Computed values

zinc-blende AlP (space group F-43m), -3% uniaxial strain along [110] by r2SCAN+D3(BJ) (remark: without LO-TO splitting) → highest-frequency Γ mode without LO–TO splitting 456 cm^-1; vs measured: unstrained AlP (sphalerite, F-43m): zone-centre TO phonon 439 cm⁻¹ (298 K)
Hf3 Mo1 N6 W1 Zr1 (space group R3), (0001) biaxial strain, ε = +2.4% by r2SCAN meta-GGA → volume 11.7 A^3/atom
B2 N1 P1 (space group P3m1) by PET-OMat-S (machine-learned potential) (remark: without LO-TO splitting) → highest-frequency Γ mode without LO–TO splitting 960 cm^-1
Ag1 Br1 Cl1 Na1 (space group R3m) by PBE+D3 → CBM effective mass 0.30 mₑ
monoclinic RbTaO3, +3.6% strain along [010], no Poisson relaxation by PET-OMAD-S (machine-learned potential) → E_strained − E_unstrained 9.725 meV/atom, tension-positive uniaxial stress 5.226 GPa
layered LiCoO2 (space group R-3m), (11-20) biaxial strain, ε = -1.5% by AM05 (remark: doubtful) → hole effective mass (harmonic mean over directions) 4.036 mₑ
ordered HfS1.5Se0.5 (space group Imm2) by GGA-PBEsol → formation energy from the elements -1.53 eV atom⁻¹
Mg1 Sb2 Sn1 (space group R3m) by r2SCAN meta-GGA → volume 34.8 A^3/atom
CdGeSe2 (space group P-6m2) by revTPSS (remark: doubtful: it includes the strain energy of another functional's geometry) → formation energy from the elements -0.13 eV atom⁻¹
Mg6 O7 Zn1 (space group R-3m) by MACE-MPA-0 (machine-learned potential) → volume 9.7 A^3/atom
Cd2 Pb1 S3 (space group Cc), atomic ordering with P1 symmetry by GGA-PBE → energy per atom referenced to the Imm2 atomic arrangement -1.634 meV/atom
B1 O4 Sb1 (space group I-4) by GGA-PBEsol (remark: without LO-TO splitting) → highest-frequency Γ mode without LO–TO splitting 912 cm^-1
ZrTaN2 (space group P-6m2), -0.75% uniaxial strain along [11-20] by GGA-PBE (remark: without LO-TO splitting) → highest-frequency Γ mode without LO–TO splitting 640 cm^-1
Li2Ni3TaO8 (space group R-3m) by PBE+U → formation energy from the elements -1.85 eV atom⁻¹
AuIn2Sb2 (space group P-3m1), at 0.5 GPa by GGA-PBE → crystal density 8.728 g/cm3, mean NN distance 3.152 Å, minimum first-shell distance around Au 2.852 Å, maximum distance from Au to its first-shell neighbors 2.859 Å, ΔV/V0 -1.058 %
Ge1 In4 O8 (space group C2/m) by DFT-LDA → formation energy from the elements -1.72 eV atom⁻¹